First-principles data

Au (fcc) sigma-7 (321)[$\bar{1}$11] symmetric tilt grain boundary with Pb solute, on an Au site at a distance of 3.7 Å from the grain boundary plane, 1 solute atom per 0.95 nm² of boundary by DFT (r2SCAN) (remark: this method missed its lab check) -> E$_{seg}$ relative to a substitutional site in bulk Au (negative if bound) -0.26 eV